Simulation summary

Formula	System	Theory	Remark	E_min of Xe ions to transfer Ed (any surviving defect) [eV]	Minimum electron kinetic energy to reach the recoil threshold for any residual lattice damage [keV]
InGaZnO4	recoiling O atom, layered, Ga/Zn-ordered structure, axes b < a < c, bonded to 2 Ga and 2 Zn, 182-atom cell at 0 K, kicked along [0.54 1 0.46], 52° from pointing at a bonded neighbour, on a line that passes 1.1 Å from the In atom 4.6 Å ahead	r2SCAN molecular dynamics	this method missed its lab check in oxides; may be off, as a trajectory didn't conserve energy well; may depend on the k-points and the cell's size; from the kinematics of one head-on collision with a free atom	35.4	91.7